Computed values

MACE-MPA-0 (machine-learned potential) predicts that RuRh2Ag in P4/mmm (remark: without LO-TO splitting) has a highest zone-center phonon frequency of 173 cm⁻¹.

HISS gives Cr4N in Cmmm (remark: doubtful: it relaxed to a cell whose proportions differ from the given one's by over 8%; without LO-TO splitting) a highest zone-center phonon frequency of 736 cm⁻¹.

GGA-PBEsol gives Ni5Al3 in Cmmm ((100) in-plane biaxial strain of +1%) (remark: without LO-TO splitting) a highest zone-center phonon frequency of 403 cm⁻¹.

optB88-vdW gives CaMgSe2 in P4/mmm (remark: without LO-TO splitting) a highest zone-center phonon frequency of 235 cm⁻¹.